First-principles data

When Cd segregated at the Σ7 (321)[-111] symmetric tilt grain boundary in fcc Al (1 solute atom per 1.19 nm²) is calculated with RPBE (remark: the same calculation in r2SCAN missed its lab check), the segregation energy at the most stable site, relative to a substitutional site in bulk Al (negative = favorable segregation) is -0.41 eV.